DFT results

[r2SCAN] Y2ReB6 [No. 55]: absorptive part ε_2 of the interband dielectric function averaged from 800 to 2500 nm = 18
[r2SCAN] SrMo6Se8 [No. 148]: absorptive part ε_2 of the interband dielectric function averaged from 800 to 2500 nm = 5.2
[r2SCAN+rVV10] Nb2NiSe6 [No. 12]: absorptive part ε_2 of the interband dielectric function averaged from 800 to 2500 nm = 6.8
[r2SCAN] YCoRuP2 [No. 119]: absorptive part ε_2 of the interband dielectric function averaged from 800 to 2500 nm = 29
[r2SCAN] ordered SrSn1.5Ge0.5 [No. 44]: absorptive part ε_2 of the interband dielectric function averaged from 800 to 2500 nm = 22
[r2SCAN] Y2Ir3Cu [R-3m]: absorptive part ε_2 of the interband dielectric function averaged from 800 to 2500 nm = 49
[r2SCAN] LaRh6P4 [No. 187]: absorptive part ε_2 of the interband dielectric function averaged from 800 to 2500 nm = 22
[r2SCAN] AgAu5Al2 [Immm]: absorptive part ε_2 of the interband dielectric function averaged from 800 to 2500 nm = 36
[r2SCAN] Hf2Nb2C3 [No. 12]: absorptive part ε_2 of the interband dielectric function averaged from 800 to 2500 nm = 27
[r2SCAN] Hf2Ir5Ge [No. 55]: absorptive part ε_2 of the interband dielectric function averaged from 800 to 2500 nm = 27
[r2SCAN] CePt2B [No. 180]: absorptive part ε_2 of the interband dielectric function averaged from 800 to 2500 nm = 35
[r2SCAN] La2Ir4Ge3As [No. 115]: absorptive part ε_2 of the interband dielectric function averaged from 800 to 2500 nm = 33
[r2SCAN] Zr4AuC2As [No. 187]: absorptive part ε_2 of the interband dielectric function averaged from 800 to 2500 nm = 40
[r2SCAN] Ca2Zn15Al2 [R-3m]: absorptive part ε_2 of the interband dielectric function averaged from 800 to 2500 nm = 61
[r2SCAN] HfCuSn2 [No. 129]: absorptive part ε_2 of the interband dielectric function averaged from 800 to 2500 nm = 29
[r2SCAN] MnNi2CuN [No. 123]: absorptive part ε_2 of the interband dielectric function averaged from 800 to 2500 nm = 28
[r2SCAN] ScGaAl [No. 187]: absorptive part ε_2 of the interband dielectric function averaged from 800 to 2500 nm = 25
[r2SCAN] Pd4PtZn5 [No. 123]: absorptive part ε_2 of the interband dielectric function averaged from 800 to 2500 nm = 13
[r2SCAN] ZrTi3Au4 [P4mm]: absorptive part ε_2 of the interband dielectric function averaged from 800 to 2500 nm = 28
[r2SCAN] YZrNi2 [No. 11]: absorptive part ε_2 of the interband dielectric function averaged from 800 to 2500 nm = 40
[r2SCAN] Hf2Ni2Sb [No. 127]: absorptive part ε_2 of the interband dielectric function averaged from 800 to 2500 nm = 40
[r2SCAN] TbCuPb [No. 186]: absorptive part ε_2 of the interband dielectric function averaged from 800 to 2500 nm = 14
[r2SCAN+rVV10] CaAlC [No. 166]: absorptive part ε_2 of the interband dielectric function averaged from 800 to 2500 nm = 8.9
[r2SCAN] SrNiSi2 [No. 166]: absorptive part ε_2 of the interband dielectric function averaged from 800 to 2500 nm = 13
[r2SCAN] Ni3Sn2Se2 [No. 166]: absorptive part ε_2 of the interband dielectric function averaged from 800 to 2500 nm = 27
[r2SCAN] Y2Ru2Al [No. 15]: absorptive part ε_2 of the interband dielectric function averaged from 800 to 2500 nm = 34
[r2SCAN] Co2MnIn [No. 123]: absorptive part ε_2 of the interband dielectric function averaged from 800 to 2500 nm = 31
[r2SCAN] Sc2CrAgC [No. 123]: absorptive part ε_2 of the interband dielectric function averaged from 800 to 2500 nm = 22
[r2SCAN] RuIrCu [No. 129]: absorptive part ε_2 of the interband dielectric function averaged from 800 to 2500 nm = 75
[r2SCAN] Ba2AgAl7 [No. 115]: absorptive part ε_2 of the interband dielectric function averaged from 800 to 2500 nm = 28
[r2SCAN] La2Au3Al4Ge [No. 115]: absorptive part ε_2 of the interband dielectric function averaged from 800 to 2500 nm = 33
[r2SCAN] LaCoZnGa2 [No. 123]: absorptive part ε_2 of the interband dielectric function averaged from 800 to 2500 nm = 29